{"compound": "bare Mo(110) versus aminated monoclinic HfO2(001), with 3.8 bridging NH2 and 3.8 bridging OH per nm²", "system": "initial uptake of MoOCl4 with no inhibitor, precursor partial pressure 10 Pa", "method": "transition-state theory on r2SCAN+rVV10 (no better than guessing on published processes)", "remark": "this method missed its lab check on sticking probabilities; first steps on ideal surfaces, not a film's selectivity; the slab has a lower form; this approach missed its lab check on selectivity; uptake on Mo(110) may be too high; uptake on nitrided HfO2 is rough", "log10 of the uptake rate on Mo(110) over that on nitrided HfO2 (250 °C)": 0.0, "log10 of the uptake rate on Mo(110) over that on nitrided HfO2 (400 °C)": 0.1, "log10 of the uptake rate on Mo(110) over that on nitrided HfO2 (550 °C)": 0.3}